Crystal, Space group, Functional, Bulk modulus B_0 [GPa]
Ge7SSe5Te, R3m, PET-OMat-S (machine-learned potential), 34
ordered Ge₀.₅Si₀.₅O₂, C222₁, PBEsol, 16